First-principles data

Q: What does GGA-PBEsol give for monoclinic Fe4Pt4Pd2MnNi5 (space group P2/m)?
A: The mean Ni–neighbor distance (12 nearest neighbors) is 2.616 Å and the mean Mn–neighbor distance (12 nearest neighbors) is 2.647 Å.

Task: estimate the r²SCAN result for orthorhombic V4Co2Ni3 (space group Fmm2).
Answer: mean Ni–neighbor distance (12 nearest neighbors) 2.517 Å

Q: What does GGA-PBEsol give for monoclinic FePtCuNi2 (space group Pm)?
A: The mean Ni–neighbor distance (12 nearest neighbors) is 2.543 Å and the mean Cu–neighbor distance (12 nearest neighbors) is 2.558 Å.

Q: What does GGA-PBEsol give for Pd6NiAg2Sn3 (space group C2/m)?
A: The mean Ni–neighbor distance (12 nearest neighbors) is 2.784 Å and the mean Ag–neighbor distance (12 nearest neighbors) is 2.835 Å.

Task: estimate the r²SCAN result for orthorhombic Ti6CoNi2Pd3 (space group Cmmm).
Answer: mean Ni–neighbor distance (12 nearest neighbors) 2.657 Å

Q: What does GGA-PBEsol give for monoclinic Fe2PtCoNi5 (space group Cm)?
A: The mean Ni–neighbor distance (12 nearest neighbors) is 2.504 Å and the mean Co–neighbor distance (12 nearest neighbors) is 2.491 Å.

Q: What does r²SCAN give for RuRhNi3 (space group Cm)?
A: The mean Ni–neighbor distance (12 nearest neighbors) is 2.553 Å.

Task: estimate the GGA-PBEsol result for orthorhombic Y2NiPdAs2 (space group Pmc21).
Answer: mean Ni–neighbor distance (12 nearest neighbors) 3.066 Å

Q: What does r²SCAN give for Cu2Ni5 (space group C2/m)?
A: The mean Ni–neighbor distance (12 nearest neighbors) is 2.476 Å.

Task: estimate the GGA-PBEsol result for monoclinic Fe4Pt4Pd2Mn5Ni (space group P2/m) (remark: not the ground state).
Answer: mean Ni–neighbor distance (12 nearest neighbors) 2.622 Å and mean Mn–neighbor distance (12 nearest neighbors) 2.661 Å

Task: estimate the GGA-PBEsol result for triclinic Rh2CoNi5Ag4 (space group P1).
Answer: mean Ni–neighbor distance (12 nearest neighbors) 2.612 Å

Task: estimate the GGA-PBEsol result for orthorhombic Fe3Ni2Pd3 (space group Cmmm).
Answer: mean Ni–neighbor distance (12 nearest neighbors) 2.604 Å

Q: What does r²SCAN give for orthorhombic TaMnNiRh5 (space group Pmmm)?
A: The mean Ni–neighbor distance (12 nearest neighbors) is 2.677 Å.

Task: estimate the GGA-PBEsol result for Fe8Pt2NiPd (space group C2/m).
Answer: mean Ni–neighbor distance (12 nearest neighbors) 2.589 Å and mean Pd–neighbor distance (12 nearest neighbors) 2.614 Å

Q: What does GGA-PBEsol give for triclinic RuCoNi3Ag3 (space group P1)?
A: The mean Ni–neighbor distance (12 nearest neighbors) is 2.582 Å.

Q: What does r²SCAN give for orthorhombic Mo2Rh4CoNi (space group Ima2)?
A: The mean Ni–neighbor distance (12 nearest neighbors) is 2.656 Å.